[r2SCAN] Pd3Sn2Ge in P21/m: imaginary part of the interband dielectric function at 0.5 eV = 73, imaginary part of the interband dielectric function at 0.75 eV = 57, imaginary part of the interband dielectric function at 1 eV = 41, imaginary part of the interband dielectric function at 1.25 eV = 35, imaginary part of the interband dielectric function at 1.5 eV = 30, imaginary part of the interband dielectric function at 2 eV = 25
[r2SCAN+rVV10] Sn₂BaTe₄ in No. 97: imaginary part of the interband dielectric function at 0.5 eV = 8.6, imaginary part of the interband dielectric function at 0.75 eV = 9.8, imaginary part of the interband dielectric function at 1 eV = 7.1, imaginary part of the interband dielectric function at 1.25 eV = 2.2, imaginary part of the interband dielectric function at 1.5 eV = 3.5, imaginary part of the interband dielectric function at 2 eV = 12
[r2SCAN] SnZrS₂ in No. 166: imaginary part of the interband dielectric function at 3 eV = 6.4, imaginary part of the interband dielectric function at 5 eV = 6.3
[r2SCAN] Ta₂BC in No. 63: imaginary part of the interband dielectric function at 3 eV = 19, imaginary part of the interband dielectric function at 5 eV = 12
[r2SCAN] Co₂Fe₂Y in No. 139: imaginary part of the interband dielectric function at 0.5 eV = 39, imaginary part of the interband dielectric function at 0.75 eV = 42, imaginary part of the interband dielectric function at 1 eV = 29, imaginary part of the interband dielectric function at 1.25 eV = 24, imaginary part of the interband dielectric function at 1.5 eV = 23, imaginary part of the interband dielectric function at 2 eV = 25
[r2SCAN] Zr2PtSi2 in C2/m: imaginary part of the interband dielectric function at 0.5 eV = 60, imaginary part of the interband dielectric function at 0.75 eV = 33, imaginary part of the interband dielectric function at 1 eV = 25, imaginary part of the interband dielectric function at 1.25 eV = 26, imaginary part of the interband dielectric function at 1.5 eV = 24, imaginary part of the interband dielectric function at 2 eV = 21
[r2SCAN] Ga₂Zn₂Hf₃ in No. 71: imaginary part of the interband dielectric function at 3 eV = 12, imaginary part of the interband dielectric function at 5 eV = 15
[r2SCAN] CuMgSrGe₂ in No. 119: imaginary part of the interband dielectric function at 3 eV = 12, imaginary part of the interband dielectric function at 5 eV = 8.8
[r2SCAN] EuBN2 in R-3c: imaginary part of the interband dielectric function at 0.5 eV = 26, imaginary part of the interband dielectric function at 0.75 eV = 15, imaginary part of the interband dielectric function at 1 eV = 7.1, imaginary part of the interband dielectric function at 1.25 eV = 5.8, imaginary part of the interband dielectric function at 1.5 eV = 4.5, imaginary part of the interband dielectric function at 2 eV = 2.1
[r2SCAN] IrMgGe in No. 62: imaginary part of the interband dielectric function at 3 eV = 11, imaginary part of the interband dielectric function at 5 eV = 9.2
[r2SCAN] CdBa in No. 221: imaginary part of the interband dielectric function at 0.5 eV = 32, imaginary part of the interband dielectric function at 0.75 eV = 31, imaginary part of the interband dielectric function at 1 eV = 25, imaginary part of the interband dielectric function at 1.25 eV = 12, imaginary part of the interband dielectric function at 1.5 eV = 8.3, imaginary part of the interband dielectric function at 2 eV = 13
[r2SCAN] CsCl-type CaTl in Pm-3m: imaginary part of the interband dielectric function at 3 eV = 7.7, imaginary part of the interband dielectric function at 5 eV = 6.0
[r2SCAN+rVV10] PtCo₂Se₆ in No. 12: imaginary part of the interband dielectric function at 3 eV = 11, imaginary part of the interband dielectric function at 5 eV = 5.1
[r2SCAN] Mo₃W₆Nb₂ in No. 12: imaginary part of the interband dielectric function at 0.5 eV = 75, imaginary part of the interband dielectric function at 0.75 eV = 43, imaginary part of the interband dielectric function at 1 eV = 40, imaginary part of the interband dielectric function at 1.25 eV = 34, imaginary part of the interband dielectric function at 1.5 eV = 31, imaginary part of the interband dielectric function at 2 eV = 27
[r2SCAN] GaNi₉Co₂ in No. 123: imaginary part of the interband dielectric function at 0.5 eV = 115, imaginary part of the interband dielectric function at 0.75 eV = 59, imaginary part of the interband dielectric function at 1 eV = 60, imaginary part of the interband dielectric function at 1.25 eV = 40, imaginary part of the interband dielectric function at 1.5 eV = 32, imaginary part of the interband dielectric function at 2 eV = 23
[r2SCAN] Ga₂Pt₂Ca in No. 139: imaginary part of the interband dielectric function at 3 eV = 5.9, imaginary part of the interband dielectric function at 5 eV = 6.5
[r2SCAN] Fe₂TbGe₂ in No. 139: imaginary part of the interband dielectric function at 3 eV = 10, imaginary part of the interband dielectric function at 5 eV = 9.4
[r2SCAN] B2 MgTm: imaginary part of the interband dielectric function at 3 eV = 12, imaginary part of the interband dielectric function at 5 eV = 3.9
[r2SCAN+U] TiFeSr₂O₆ in No. 225: imaginary part of the interband dielectric function at 3 eV = 1.7, imaginary part of the interband dielectric function at 5 eV = 4.9
[r2SCAN] PdRh₃Ti₈ in No. 123: imaginary part of the interband dielectric function at 3 eV = 14, imaginary part of the interband dielectric function at 5 eV = 10
[r2SCAN] Sc₁₀C₃Bi₄ in No. 139: imaginary part of the interband dielectric function at 0.5 eV = 40, imaginary part of the interband dielectric function at 0.75 eV = 20, imaginary part of the interband dielectric function at 1 eV = 25, imaginary part of the interband dielectric function at 1.25 eV = 18, imaginary part of the interband dielectric function at 1.5 eV = 11, imaginary part of the interband dielectric function at 2 eV = 7.9
[r2SCAN] MnHf₂ in No. 164: imaginary part of the interband dielectric function at 0.5 eV = 88, imaginary part of the interband dielectric function at 0.75 eV = 78, imaginary part of the interband dielectric function at 1 eV = 48, imaginary part of the interband dielectric function at 1.25 eV = 34, imaginary part of the interband dielectric function at 1.5 eV = 32, imaginary part of the interband dielectric function at 2 eV = 20
[r2SCAN] In₆CdK in No. 123: imaginary part of the interband dielectric function at 3 eV = 12, imaginary part of the interband dielectric function at 5 eV = 2.6
[r2SCAN] SnNiLa in No. 62: imaginary part of the interband dielectric function at 0.5 eV = 59, imaginary part of the interband dielectric function at 0.75 eV = 26, imaginary part of the interband dielectric function at 1 eV = 17, imaginary part of the interband dielectric function at 1.25 eV = 17, imaginary part of the interband dielectric function at 1.5 eV = 19, imaginary part of the interband dielectric function at 2 eV = 17